{"formula": "Cl3P", "sg": "P-1", "xc": "evGW0@r²SCAN", "computed band gap [eV]": 6.29}
{"formula": "BeCd4SeTe4", "sg": "Imm2", "xc": "HSE06", "computed band gap [eV]": 1.62}
{"formula": "Cd3Te7Zn4", "sg": "R3m", "xc": "DD-r²SCANH", "computed band gap [eV]": 1.81}
{"formula": "AlCrNiTi", "sg": "F-43m", "case": "-2.4% axial strain in the [001] direction", "xc": "AM05+SOC", "computed band gap [eV]": 0.00}
{"formula": "CoV", "sg": "Pm-3m", "xc": "BLYP", "computed band gap [eV]": 0.00}
{"formula": "Ba2O6TlV", "sg": "I4/m", "case": "in the Ba2TlNbO6 lattice", "xc": "r²SCAN0+SOC", "remark": "doubtful", "computed band gap [eV]": 3.20}
{"formula": "CFO3Tl3", "sg": "P6_3/m", "xc": "HSE06", "computed band gap [eV]": 3.64}
{"formula": "BaIO6Rh", "sg": "P312", "xc": "r²SCAN+D3(BJ)-ATM", "computed band gap [eV]": 2.09}